Au3LaSi [I4mm, no. 107] by r2SCAN meta-GGA -> theoretical energy gap 0.0 eV